DFT results

At the M06-SX level, Bi substituting for Si in InSiTe3 in P-31m (8.33% Bi) shows a net spin magnetization integrated over the cell of 1 μB and a highest spin magnetic moment among all atomic sites of 0.127 μB.

According to MACE-MPA-0 (machine-learned potential), Co$_{3}$Zn in P-6m2, hexagonal has a VRH shear modulus G of 73.34 GPa, a modulus of elasticity (Hill average) of 191.7 GPa, a c$_{11}$ of 272.5 GPa, a c$_{12}$ of 130.7 GPa, a c$_{13}$ of 98.32 GPa and a c$_{33}$ of 288.5 GPa.

According to BEEF-vdW, La3Pt3InGa2 in Amm2 has a formation energy from the elements of -1.00 eV/atom.

According to GGA-PBEsol, the (11-20) surface of Ru$_{3}$Ir$_{2}$Ni in P3m1, trigonal (5.4 Å thick layer) has a WF of 4.77 eV.

At the BLYP level, Zr6AlGaSe2 in Amm2 shows a theoretical energy gap of 0.00 eV.

At the LDA level, Sc$_{2}$CuAgO$_{4}$ in P2/m, monoclinic (remark: doubtful: it includes the strain energy of another functional's geometry) shows an enthalpy of mixing ΔH$_{mix}$ from the R-3m end members ScCuO$_{2}$ and ScAgO$_{2}$ of 16.93 meV per atom.

At the r²SCAN level, aluminum incorporated on the mercury sublattice (AlHg) in HgZn$_{2}$SSe$_{2}$ in P3m1, trigonal (1 out of 4) shows a substitutional energy of -0.97 eV.

According to MGGAC, Ti$_{6}$IrGe$_{2}$ in P-62m, hexagonal has an electronic DOS in a window of about ±0.4 eV centered on the Fermi energy of 0.935 states/eV per atom.

According to GGA-PBEsol, copper incorporated on the cadmium sublattice (CuCd) in TlCdZrF$_{7}$ in Cmcm, orthorhombic (1 out of 4) has a net spin magnetization integrated over the cell of 1 μB and a highest spin magnetic moment among all atomic sites of 0.752 μB.

According to r²SCAN, a neutral As vacancy (site 1 of 3) in In4GaAs5 in I-4m2 (30-atom cell) has an average outward movement of the atoms coordinating the defect site of -0.300 Å and a maximum host-atom displacement Δr$_{max}$ of 0.306 Å.

At the GGA-PBEsol level, palladium incorporated on the indium sublattice (PdIn) in B1 InN (12.5% Pd-doped) shows an electronic DOS in a window of about ±0.4 eV centered on the Fermi energy of 0.109 states/eV per atom.

At the AM05 level, a neutral bromine monovacancy (VBr) in RbKBrI in P4/mmm, tetragonal (pure-element reservoirs, 32-atom supercell) (remark: doubtful: it includes the strain energy of another functional's geometry) shows a ΔE$_{f}$ of 4.67 eV.

At the r²SCAN level, ruthenium incorporated on the cobalt sublattice (RuCo) (9-fold site) in HfCoAl in P31m, trigonal (1 out of 9) shows an electronic DOS in a window of about ±0.4 eV centered on the Fermi energy of 0.661 states/eV per atom.

According to r2SCAN+D3(BJ), Br_i^{0} in cesium magnesium bromide in P6_3/mmc, #194 (periodic cell with 30 atoms) has a net spin magnetization integrated over the cell of 1 μB and a highest spin magnetic moment among all atomic sites of 0.333 μB.

At the HSE level, the (101) surface of Zr$_{5}$Te$_{4}$ in I4/m, tetragonal (7.2 Å thick layer) shows a WF of 3.65 eV.

According to r2SCAN+rVV10, rhenium incorporated on the vanadium sublattice (Re$_{\mathrm{V}}$) (5-fold site) in V$_{2}$O$_{5}$ in P-1, triclinic (1 out of 8) (remark: doubtful: it includes the strain energy of another functional's geometry) has a substitutional energy of 3.34 eV.

According to GGA-PBEsol, neutral antisite arsenic on the platinum sublattice (AsPt) (4-fold site) in BaPt$_{2}$As$_{2}$ in I4/mmm, tetragonal (30 atoms per supercell) has an electronic DOS in a window of about ±0.4 eV centered on the Fermi energy of 0.365 states/eV per atom.

At the r2SCAN+SOC level, the (10-10) surface of Fr$_{2}$BiF$_{6}$ in P-3m1, trigonal (11.4 Å thick layer) shows a WF of 5.06 eV.

At the vdW-DF level, T′-La2CuO4 in I4/mmm (remark: doubtful: the average over energy may be far from the value at the Fermi level itself, and can even change the other way) shows an electronic DOS in a window of about ±0.4 eV centered on the Fermi energy of 0.268 states/eV per atom.

According to HSE, tungsten incorporated on the scandium sublattice (WSc) in ScNbC$_{2}$ in P6$_{3}$/mmc, hexagonal (1 out of 8) has an electronic DOS in a window of about ±0.4 eV centered on the Fermi energy of 0.268 states/eV per atom.

At the r²SCAN level, gold incorporated on the platinum sublattice (AuPt) (next to 3 Al and 5 Ru) in Ru$_{3}$Pt$_{4}$NiAl$_{4}$ in Cm, monoclinic (1 out of 12) shows a unit cell dimension a of 6.785 Å, a cell length b of 3.912 Å, a lattice parameter c of 15.34 Å, an average bond length at the dopant site (8 nearest neighbors) of 2.691 Å and an atomic volume change ΔΩ/Ω$_{0}$ of 0.532 %.

At the PET-MAD-S 1.6 (machine-learned potential) level, Ag$_{4}$Zn$_{5}$Al in P4/mmm, tetragonal shows a bulk modulus of 88 GPa.

At the r2SCAN+SOC level, the (010) surface of HfNb$_{11}$ in Cmmm, orthorhombic (20.9 Å thick layer) shows a WF of 4.60 eV.

At the PET-MAD-S 1.6 (machine-learned potential) level, the (100) surface of Hf$_{4}$RuRh$_{3}$ in I4/mmm, tetragonal (4.5 Å thick layer) shows a surface energy γ of 1.79 J m⁻².